{"compound": "(2×2) phase of fcc-site O on Ir(111) at 1/4 ML coverage", "system": "surface Ir atom (bonded to 9 Ir, and to Xe of the adsorbate; 1.2 Å below the adsorbate-free surface's top heavy atom) beside reacted XeF2 (split into Xe (on Ir) and 2 × F (on Ir)), adsorbed at a surface density of 0.98 × 10¹⁴ per cm²", "method": "PBEsol ΔSCF on r2SCAN+rVV10 geometries", "remark": "its lab check passed, but had no case like this; other products may be lower", "core-level Ir 4f7/2 binding energy (from the Fermi level, calibrated to one measured line) [eV]": 60.25, "core-level Ir 4f7/2 binding-energy shift (relative to the substrate's own line) [eV]": -0.56}